Simulation summary

C4H5N3O2 (No. 1) (at 3 GPa) was studied in HSE06+D3(BJ), where its lowest optical phonon frequency at Γ (imaginary shown as negative) equals 99.73 cm-1.
Within GAM, rock-salt thallous chloride ((110)-plane biaxial strain: +1%) is found to have a lowest optical phonon frequency at Γ (imaginary shown as negative) of 56.71 cm-1, a relative permittivity εr (electronic contribution, averaged over directions) of 3.745 and a static refractive index n(0) averaged over directions of 1.935. Experiment gives unstrained TlCl (CsCl type, Pm-3m) an electronic permittivity of 5.1 (infrared reflectivity oscillator fit). Experiment gives unstrained TlCl (Pm-3m) a refractive index of 2.193 (single crystal).
perovskite YRuO3 was studied in SevenNet-0 (machine-learned potential), where its lowest optical phonon frequency at Γ (imaginary shown as negative) equals 61.82 cm-1.
Within PET-OMat-S (machine-learned potential), As1 Ga1 P2 Sb2 (No. 44) is found to have a lowest optical phonon frequency at Γ (imaginary shown as negative) of -53.83 cm-1.
Within rVV10, As2 O9 S2 (No. 14) is found to have a lowest optical phonon frequency at Γ (imaginary shown as negative) of 27.60 cm-1.
Co1 Ir2 Mn13 (No. 123) was studied in r2SCAN (remark: doubtful: it relaxed to a cell whose proportions differ from the given one's by over 8%), where its lowest optical phonon frequency at Γ (imaginary shown as negative) equals 37.50 cm-1.
Within SevenNet-l3i5 (machine-learned potential), Ba1 La4 Sr4 (No. 139) is found to have a lowest optical phonon frequency at Γ (imaginary shown as negative) of 45.95 cm-1.
Mo1 Si1 Zr1 (No. 139) was studied in PBEsol, where its lowest optical phonon frequency at Γ (imaginary shown as negative) equals 140.2 cm-1.
Fe3CoNi12 (P4/mmm) was studied in SevenNet-0 (machine-learned potential), where its lowest optical phonon frequency at Γ (imaginary shown as negative) equals 67.67 cm-1.
Au6 Sc1 Zn1 (No. 123) was studied in HSE06, where its lowest optical phonon frequency at Γ (imaginary shown as negative) equals 47.20 cm-1.
Within r2SCAN, BaZnBiH (P3m1) is found to have a lowest optical phonon frequency at Γ (imaginary shown as negative) of 84.01 cm-1.
Li2 O8 Ti3 Zn1 (No. 198) ((001)-plane biaxial strain: +1.6%) was studied in r2SCAN, where its lowest optical phonon frequency at Γ (imaginary shown as negative) equals 88.78 cm-1, its relative permittivity εr (electronic contribution, averaged over directions) equals 4.575 and its static refractive index n(0) averaged over directions equals 2.139.
As2 Hf3 Sc1 (No. 115) was studied in PET-OMat-S (machine-learned potential), where its lowest optical phonon frequency at Γ (imaginary shown as negative) equals 72.83 cm-1.
Within PET-OMAD-S+D3(BJ) (machine-learned potential), BeO (P42/mnm) (-1% biaxial strain in the (001) plane) is found to have a lowest optical phonon frequency at Γ (imaginary shown as negative) of 143.5 cm-1.
Within PET-MAD-S 1.6 (machine-learned potential), C2 Hf1 V2 (No. 71) is found to have a lowest optical phonon frequency at Γ (imaginary shown as negative) of 139.6 cm-1.
C4H12Br6O4Ta2 (No. 2) (at 1.5 GPa) was studied in r²SCAN+D3(BJ), where its lowest optical phonon frequency at Γ (imaginary shown as negative) equals 34.47 cm-1.
Within PET-OMat-S (machine-learned potential), Co1 Mn1 Pd2 (No. 12) is found to have a lowest optical phonon frequency at Γ (imaginary shown as negative) of 94.35 cm-1.
ordered AlAs0.75Sb0.25 (No. 115) was studied in GFN1-xTB (tight binding), where its lowest optical phonon frequency at Γ (imaginary shown as negative) equals -35.10 cm-1.
Within r2SCAN, As1 Nb1 Ni1 (No. 189) is found to have a lowest optical phonon frequency at Γ (imaginary shown as negative) of 103.9 cm-1.
La1 Pt1 Ru1 Si2 (No. 129) was studied in PBEsol, where its lowest optical phonon frequency at Γ (imaginary shown as negative) equals 80.61 cm-1.
Ag1 Pd1 Sn6 (No. 2) was studied in PET-OMat-S (machine-learned potential), where its lowest optical phonon frequency at Γ (imaginary shown as negative) equals 33.74 cm-1.
Cu2 Mo1 Ti3 (No. 164) was studied in PET-OMat-S (machine-learned potential), where its lowest optical phonon frequency at Γ (imaginary shown as negative) equals 93.95 cm-1.
Within PBEsol, Al6 Ir1 Ni4 Ru1 (No. 107) is found to have a lowest optical phonon frequency at Γ (imaginary shown as negative) of 116.7 cm-1.
Within MACE-MPA-0 (machine-learned potential), Fe1 Rh1 Zr2 (No. 65) is found to have a lowest optical phonon frequency at Γ (imaginary shown as negative) of 81.89 cm-1.